When Ti5Sn3S (No. 193) is calculated with r2SCAN, the electronic density of states at the Fermi level N(EF) is 0.61 per eV per atom. We ran r2SCAN on Zr6P2O (No. 12) and found that its electronic density of states at the Fermi level N(EF) is 0.53 per eV per atom.